DFT results

## PdCa₄O₆ (R-3c, #167)
r2SCAN results
electrons per atom (filled shells, Pd 4d): 7.9
band centre from the valence band top (filled shells, Pd 4d): -3.82 eV
electrons per atom (filled shells, O 2p): 5.2
band centre from the valence band top (filled shells, O 2p): -2.03 eV

## AgRb₂BrCl₃ (Amm2, #38)
r2SCAN+rVV10 results
electrons per atom (filled shells, Rb 4p): 6.0
band centre from the valence band top (filled shells, Rb 4p): -9.46 eV
electrons per atom (filled shells, Ag 4d): 9.5
band centre from the valence band top (filled shells, Ag 4d): -3.70 eV
electrons per atom (filled shells, Br 4p): 5.5
band centre from the valence band top (filled shells, Br 4p): -1.63 eV